Simulation summary

Sn2Ge5 (No. 1)
functional: r2SCAN+SOC
mean density of states in a window of roughly ±0.4 eV centred on E_F: 0.043 states/eV per atom

spinel ZnGa2O4
functional: BEEF-vdW
conduction-band effective mass: 0.23 m₀

AuSiAs (No. 1), V_As^0 defect, 36-atom supercell, elemental reference states
functional: HSE06
remark: doubtful: it includes the strain energy of another functional's geometry
ΔE_f: 3.04 eV

Pb3CdSn2Se6 (No. 1), Li_Pb defect (site 1 of 3), substitution level 1/6
functional: r2SCAN
calculated maximum gap around the Fermi energy: 0.620 eV
calculated E_LUMO − E_HOMO: 0.000 eV

Ti3Pd4 (I4/mmm)
functional: PBEsol
mean density of states in a window of roughly ±0.2 eV centred on E_F: 0.955 states/eV per atom

RuPt5Ag4Cu4 (No. 1)
functional: HSEsol
mean density of states in a window of roughly ±0.4 eV centred on E_F: 0.427 states/eV per atom

Ba2Bi2Se5 (No. 164), V_Se^0 defect (next to 3 Bi), 36-atom supercell, elemental reference states
functional: rVV10
ΔE_f: 1.97 eV

PdF4(100) surface (No. 43), t_film = 6.9 Å
functional: PBEsol
work function φ: 8.67 eV

Ti7RhAl4C4 (No. 12), closely spaced dopants
functional: LDA
mean density of states in a window of roughly ±0.4 eV centred on E_F: 0.441 states/eV per atom

Rh5Ge2Si(100) surface (No. 55), t_film = 10.7 Å
functional: rev-vdW-DF2
remark: doubtful: it includes the strain energy of another functional's geometry
surface energy per unit area: 1.81 J/m^2

CrMnCoSi (No. 216), Cr_Co^0 defect, 32-atom host supercell
functional: r2SCAN
remark: doubtful: the cell may not be fully relaxed
mean outward relaxation of the nearest neighbours around the defect: 0.049 Å
maximum change in position of a host atom: 0.066 Å

CoNi5In2 (No. 139)
functional: HSE06
net spin moment: 0.50 μB/atom

Zr2NbCN2 (No. 164)
functional: PBEsol
lowest zone-center optical phonon frequency (negative if imaginary): 142.6 cm^-1

TiZn(101) surface (No. 123), t_film = 4.5 Å
functional: r2SCAN
⟨d_NN⟩: 2.621 Å
film thickness measured between the outermost atomic centers: 3.072 Å
smallest interatomic separation: 2.621 Å

Pb3CdSnTe5(010) surface (No. 8), t_film = 6.7 Å
functional: PBEsol
E_vac − E_VBM: 4.59 eV

Pb2BiBr (No. 166)
functional: r2SCAN
atomic volume: 35.0 A^3/atom

V6WMo (Amm2)
functional: HSE06
mean density of states in a window of roughly ±0.4 eV centred on E_F: 0.889 states/eV per atom

Ge2Si2C(010) surface (No. 8), t_film = 3.6 Å
functional: r2SCAN
surface energy per unit area: 0.97 J/m^2

IrPtCo6Ni2 (Pm)
functional: r2SCAN
mean density of states in a window of roughly ±0.4 eV centred on E_F: 0.951 states/eV per atom
electron spin polarization in an energy window around E_F: -64.94 %
G_VRH: 109.5 GPa
Young's modulus E in the Hill approximation: 283.5 GPa
maximum local spin moment: 2.046 μB
ΔH_mix relative to IrCo3Ni (R3m) and PtCo3Ni (R3m): 5.185 meV per atom

Lu2Si2O7 (C2/m), Sc substituting for Lu, 10% Sc
functional: HSE06
a-axis lattice constant: 6.738 Å
length of lattice vector b: 8.833 Å
c-axis length: 4.725 Å
average bond length at the dopant site (6 nearest neighbors): 2.140 Å
lattice volume change on a per-atom basis: -0.980 %

NbRu2Fe(110) surface (No. 123), t_film = 6.6 Å
functional: PBEsol
surface energy per unit area: 2.52 J/m^2

TaMo4S10 (Cm), neutral S vacancy (site 7 of 10), 30-atom cell
functional: r2SCAN+D3(BJ)
mean outward relaxation of the nearest neighbours around the defect: -0.015 Å
maximum change in position of a host atom: 0.108 Å

B3N2P (C222), O substituting for N (site 3 of 3), 1 in 8
functional: PBEsol
energy of substitution: -0.31 eV

ScHfAu4(010) surface (No. 12), t_film = 5.3 Å
functional: PBEsol
work function φ: 4.18 eV